Simulation summary

## NaSeH (Pbcm)
RPBE results
ΔH<sub>f</sub>: -0.61 eV atom⁻¹
experiment: NaSeH (phase not stated): formation enthalpy -27.8 kcal/mol, or -0.402 eV/atom (298 K)

## AgAlCu<sub>2</sub> (#225)
DFT (PBEsol) results
ΔH<sub>f</sub>: -0.10 eV atom⁻¹

## ZrV2N3 (I4/mmm)
r²SCAN+D3(BJ)+SOC results
remark: doubtful: it includes the strain energy of another functional's geometry
ΔH<sub>f</sub>: -1.38 eV atom⁻¹

## CdCuO<sub>3</sub>Sc (#156)
r2SCAN meta-GGA results
ΔH<sub>f</sub>: -1.93 eV atom⁻¹

## CdNiO<sub>2</sub> (#166)
DFT (PBEsol) results
ΔH<sub>f</sub>: -0.79 eV atom⁻¹

## CaNa<sub>5</sub>P<sub>3</sub>Sr (#119)
DFT (PBEsol) results
remark: doubtful: it includes the strain energy of another functional's geometry
ΔH<sub>f</sub>: -0.54 eV atom⁻¹

## CdSc<sub>2</sub>Te<sub>4</sub> (#82)
r2SCAN meta-GGA results
ΔH<sub>f</sub>: -0.98 eV atom⁻¹

## Al<sub>2</sub>GaInO<sub>6</sub> (#8)
PBE+D3(BJ) results
remark: doubtful: it includes the strain energy of another functional's geometry
ΔH<sub>f</sub>: -2.34 eV atom⁻¹

## AlLa<sub>2</sub>O<sub>7</sub>Ta (#65)
SevenNet-0+D3(BJ) (machine-learned potential) results
ΔH<sub>f</sub>: -2.88 eV atom⁻¹

## InMg<sub>10</sub>Tl (#5)
DFT (PBEsol) results
ΔH<sub>f</sub>: -0.05 eV atom⁻¹

## Al<sub>2</sub>PbTe<sub>4</sub> (#97)
SCAN results
ΔH<sub>f</sub>: -0.44 eV atom⁻¹

## NbNiSi (F-43m)
DFT (PBE) results
ΔH<sub>f</sub>: -0.39 eV atom⁻¹

## HgSe<sub>4</sub>Zn<sub>3</sub> (#8)
MACE-MPA-0 (machine-learned potential) results
ΔH<sub>f</sub>: -0.58 eV atom⁻¹

## SnGe4STe4 (R3m)
revTPSS results
remark: doubtful: it includes the strain energy of another functional's geometry
ΔH<sub>f</sub>: -0.17 eV atom⁻¹

## Mn<sub>3</sub>NRh (#221)
PET-OMat-S (machine-learned potential) results
ΔH<sub>f</sub>: -0.30 eV atom⁻¹

## FeNi<sub>6</sub>Pt (#123)
DFT (PBE) results
ΔH<sub>f</sub>: -0.07 eV atom⁻¹